low-cristobalite SiO<sub>2</sub>(101) (single-silanol coverage: 4.9 nm⁻²), band of the O-H stretch of weakly hydrogen-bonded OH bonded to Si (one mode per cell) at the reacting site after the step O-MoCl4* + H2O → O-MoCl3(OH)* + HCl (earlier: MoCl5 binds at O-H and loses Cl as HCl), A<sub>cell</sub> = 1.6 nm²; rev-vdW-DF2 (remark: such values missed their lab check in r2SCAN+rVV10; the product may have lower forms); harmonic frequency ω: 3433 cm^-1
4H-SiC [P6<sub>3</sub>mc], H<sub>i</sub>-O<sub>C</sub> complex, 4H polytype, charge -1, C1 symmetry, local vibrational mode: the highest of 4; HSE06 at r2SCAN's lattice; harmonic frequency ω: 1877 cm^-1
hydroxylated (-111) face of monoclinic-phase HfO<sub>2</sub> with singly coordinated OH at 2.3 nm⁻² and bridging OH at 2.3 nm⁻², band of the scissor of CH2 bonded to C and S (one mode per cell) at the reacting site after the step OH* + EtSH → SEt* + H2O, A<sub>cell</sub> = 1.3 nm²; rev-vdW-DF2 (remark: such values missed their lab check in r2SCAN+rVV10; the product may have lower forms); harmonic frequency ω: 1420 cm^-1
monoclinic ZrO2 [P21/c], Si on Zr's site next to interstitial H, charge +1, C1 symmetry, local vibrational mode: the highest of 6, mainly a stretch of O-H; PBEsol at r2SCAN's lattice (remark: rough, as the stretch pulls hard on its neighbours); harmonic frequency ω: 3038 cm^-1
Si(110):H with one H on every atop site, band of the rock of CH3 bonded to Si (mixed with the antisymmetric Si-C stretch of CH3 bonded to Si; the 3rd highest in wavenumber of 3 such; 2 modes per cell) at the reacting site after the step Si-H* + SiMe3(NMe2) → Si-SiMe3* + HNMe2, A<sub>cell</sub> = 1.3 nm²; r2SCAN+rVV10 (remark: the product may have lower forms); intensity-weighted harmonic frequency ΣI_iω_i/ΣI_i: 690 cm^-1; harmonic frequency with H replaced by D: 536 cm^-1
gaseous SiOF⁻, singlet, anion of: fluorooxosilicon; ωB97X-D3(BJ); mode 1 harmonic frequency (3 modes sorted low to high): 346 cm^-1; mode 2 harmonic frequency (3 modes sorted low to high): 655 cm^-1; mode 3 harmonic frequency (3 modes sorted low to high): 1138 cm^-1
AlN(10-10) slab with a single H adsorbed on every top-layer N and a single NH<sub>2</sub> on every top-layer Al, band of the Al-N stretch of NH2 bonded to Al and Hf (one mode per cell) at the reacting site after the step N-H* + Hf(NEtMe)4 → N-Hf(NEtMe)3* + HNEtMe, A<sub>cell</sub> = 0.9 nm²; PBEsol (remark: the product may have lower forms); harmonic frequency ω: 654 cm^-1
InGaZnO<sub>4</sub> [P2/m], H<sub>i</sub>-N<sub>O</sub> complex, Ga and Zn ordered in rows, charge 0, Cs symmetry, local vibrational mode: the 2nd highest of 3, a bend or wag of H across its bond to N; r2SCAN; harmonic frequency ω: 990 cm^-1; harmonic LVM frequency (defect nitrogen as ¹⁵N instead of ¹⁴N): 988 cm^-1
surface-hydroxylated α-Al<sub>2</sub>O<sub>3</sub>(1-102) with both non-bridging (4.1 nm⁻²) and bridging (4.1 nm⁻²) OH, band of the O-H stretch of hydrogen-bonded OH bonded to three Al (5 modes per cell), A<sub>cell</sub> = 1.2 nm²; PBEsol (remark: such values missed their lab check in r2SCAN+rVV10); intensity-weighted harmonic frequency ΣI_iω_i/ΣI_i: 2370 cm^-1
gaseous BHI2, name: diiodoborane; ωB97X-D3(BJ); mode 1 harmonic frequency (6 modes sorted low to high): 122 cm^-1; mode 2 harmonic frequency (6 modes sorted low to high): 524 cm^-1; mode 3 harmonic frequency (6 modes sorted low to high): 690 cm^-1; mode 4 harmonic frequency (6 modes sorted low to high): 724 cm^-1; mode 5 harmonic frequency (6 modes sorted low to high): 1006 cm^-1; mode 6 harmonic frequency (6 modes sorted low to high): 2722 cm^-1
H-passivated Si<sub>0.5</sub>Ge<sub>0.5</sub>(100)-2×1 surface with one H atom per dimer atom, band of the bend of SiH bonded to two Ge and Si (4 modes per cell) at the reacting site before the step Si-H* + Hf(NMe2)4 → Si-Hf(NMe2)3* + HNMe2, A<sub>cell</sub> = 1.2 nm²; rev-vdW-DF2 (remark: one random arrangement of the alloy); intensity-weighted harmonic frequency ΣI_iω_i/ΣI_i: 585 cm^-1
beta-Si<sub>3</sub>N<sub>4</sub> [P6<sub>3</sub>/m], O<sub>i</sub>-H<sub>i</sub> complex, charge +1, C1 symmetry, local vibrational mode: the highest of 2, mainly a stretch of O-H; PBEsol at r2SCAN's lattice; harmonic frequency ω: 3245 cm^-1
sinoite (Si<sub>2</sub>N<sub>2</sub>O), H<sub>i</sub>-F<sub>O</sub> complex, charge -2, C1 symmetry, local vibrational mode: the only one, mainly a stretch of Si-H; r2SCAN (remark: the structure may be metastable in r2SCAN); harmonic frequency ω: 1792 cm^-1; harmonic frequency with the defect's H replaced by D: 1286 cm^-1
otherwise H-terminated Ge(110), band of the umbrella of SiH3 bonded to Si (one mode per cell) at the reacting site after the step Si2H6(g) → Si2H5* + H* (at two bonded surface atoms (bare Ge and bare Ge)), A<sub>cell</sub> = 1.4 nm²; r2SCAN+rVV10 (remark: the product may have lower forms); harmonic frequency ω: 863 cm^-1; harmonic frequency with H replaced by D: 637 cm^-1
adsorbate-free Ru(0001), band of the umbrella of CH3 bonded to O (one mode per cell) at the reacting site before the step OMe* + H* → MeOH (earlier: MeOH dissociates at a bond to H), A<sub>cell</sub> = 1.0 nm²; rev-vdW-DF2 (remark: such values missed their lab check in r2SCAN+rVV10); harmonic frequency ω: 1397 cm^-1
diamond (C), N<sub>i</sub>, charge +1, C2 but nearly C2v symmetry, local vibrational mode: the highest of 3, mainly a stretch of C-N; r2SCAN; harmonic frequency ω: 1883 cm^-1; harmonic LVM frequency (defect nitrogen as ¹⁵N instead of ¹⁴N): 1852 cm^-1; harmonic frequency with ¹³C replacing one ¹²C atom 1.25 Å from the defect's N: 1847 cm^-1
ZnSe, H<sub>i</sub>-N<sub>Se</sub> complex, charge 0, C3v symmetry, local vibrational mode: the 2nd highest of 4, a bend or wag of H across its bond to N, 2-fold degenerate; PBEsol at r2SCAN's lattice; vibrational wavenumber in the harmonic approximation using a cell with 64 sites and a single k point: 815 cm^-1
h-BN [P6<sub>3</sub>/mmc], H<sub>i</sub>-Si<sub>B</sub> complex, at the measured lattice, charge 0, C3v symmetry, local vibrational mode: the only one, mainly a stretch of Si-H; PBEsol; harmonic frequency ω: 2413 cm^-1
adsorbate-free Al(111), band of the antisymmetric Hf-Cl stretch of Cl bonded to Hf (2 modes per cell) at the reacting site after the step HfCl4 → HfCl3* + Cl*, A<sub>cell</sub> = 1.1 nm²; PBEsol (remark: such values missed their lab check in r2SCAN+rVV10; the product may have lower forms); intensity-weighted harmonic frequency ΣI_iω_i/ΣI_i: 357 cm^-1
gaseous GaHF2⁻, doublet, anion of: difluorohydridogallium; ωB97X-D3(BJ); mode 1 harmonic frequency (6 modes sorted low to high): 190 cm^-1; mode 2 harmonic frequency (6 modes sorted low to high): 530 cm^-1; mode 3 harmonic frequency (6 modes sorted low to high): 532 cm^-1; mode 4 harmonic frequency (6 modes sorted low to high): 555 cm^-1; mode 5 harmonic frequency (6 modes sorted low to high): 560 cm^-1; mode 6 harmonic frequency (6 modes sorted low to high): 1677 cm^-1
cubic Y2O3 [Ia-3], Si on Y's site next to a vacancy of Y, charge -2, C1 symmetry, local vibrational mode: the 3rd highest of 4, mainly a stretch of O-Si; PBEsol at r2SCAN's lattice (remark: its lab check passed, but had no case like this); harmonic frequency ω: 729 cm^-1
bixbyite In<sub>2</sub>O<sub>3</sub>(111) hydroxylated to 3.4 bridging OH groups per nm², gain peak (mostly the antisymmetric C-H stretch of CH3 bonded to Si) in the infrared difference spectrum (after less before, reacting groups only, field normal to the surface, 20 cm-1 line width) of the step O-H* + SiMe3(NMe2) → O-SiMe3* + HNMe2, A<sub>cell</sub> = 1.8 nm²; r2SCAN+rVV10 (remark: such values missed their lab check in r2SCAN+rVV10; noisy force constants; the product may have lower forms); harmonic frequency ω: 3079 cm^-1
zircon-type HfSiO<sub>4</sub>, P<sub>Si</sub>-N<sub>O</sub> complex, charge -2, Cs symmetry, local vibrational mode: the highest of 3, mainly a stretch of P-N; PBEsol at r2SCAN's lattice (remark: its lab check passed, but had no case like this; may lie within the host's longitudinal optical band); harmonic frequency ω: 1148 cm^-1
clean AlAs(110), band of the symmetric C-H stretch of CH3 bonded to C (3 modes per cell) at the reacting site after the step AsH2C(CH3)3(g) → AsHC(CH3)3* + H* (at two bonded surface atoms (bare Al and bare As)), A<sub>cell</sub> = 1.4 nm²; r2SCAN+rVV10 (remark: the product may have lower forms); intensity-weighted harmonic frequency ΣI_iω_i/ΣI_i: 2982 cm^-1; Morse-estimated fundamental ν<sub>01</sub>: 2850 cm^-1; harmonic frequency with H replaced by D: 2144 cm^-1